Computed values

Crystal  Space group  System  Method  Remark  Result
magnesium vanadium oxide MgVO3  No. 63  -  LDA+U  doubtful  reciprocal of the direction-averaged inverse hole effective mass 6.022 m0
niobium cobalt telluride NbCo3Te4  No. 215  -  SG4  -  polycrystalline Poisson's ratio ν (Hill average) 0.343; polycrystalline longitudinal elastic wave velocity v_l 3.410 km s⁻¹; transverse wave speed c_T in a polycrystalline solid 1.669 km s⁻¹; Debye temperature derived from elastic moduli 201.4 K
hafnium niobium fluoride HfNbF6  No. 225  -  PBEsol  doubtful: a missing or small moment may come from starting with too little spin, or none  N(E) within ~0.2 eV of E_F 1.211 states/eV per atom
sodium iridium sulfide Na4IrS4  No. 12  -  PBEsol  not the ground state  average Na-site bond length (first coordination sphere) 3.218 Å
Mg-Sc-Pt compound MgSc3Pt2  No. 123  -  PET-OMat-S (machine-learned potential)  -  G_VRH 38.49 GPa; Hill-averaged Young's modulus 100.2 GPa; stiffness matrix element C11 144.2 GPa; stiffness matrix element C12 91.03 GPa; stiffness matrix element C13 61.24 GPa; stiffness matrix element C33 88.29 GPa
Au2B2S2TeSe  No. 5  -  PBEsol  doubtful: the gap is so narrow that the bands may be inverted  CBM effective mass 0.19 m0
sodium iron tin sulfide Na2FeSnS4  No. 42  -  rSCAN  -  highest spin magnetic moment among all atomic sites 3.357 Bohr magnetons
cadmium molybdenum nitride CdMoN2  No. 186  -1% uniaxial strain along [0001]  r²SCAN  -  average Poisson strain 0.153 %
francium nickel hydride Fr2NiH4  No. 139  at 3 GPa  r²SCAN  -  lowest photon energy hν with α ≥ 10 μm⁻¹ 2.936 eV; R(589 nm) 12.56 %; real refractive index (589 nm) 2.068; imaginary refractive index (589 nm) 0.220; real refractive index (193 nm) 1.929; imaginary refractive index (193 nm) 0.434
CdPbHg4Se2Te4  No. 5  -  DD-RSH-CAM  -  calculated smallest direct gap 1.976 eV
V-Rh-Pt compound V4RhPt  No. 216  -  TM  -  N(E) within ~0.2 eV of E_F 0.893 states/eV per atom
mercury aluminum oxide HgAl2O4  No. 111  -  MACE-MPA-0 (machine-learned potential)  -  bulk modulus B_0 99 GPa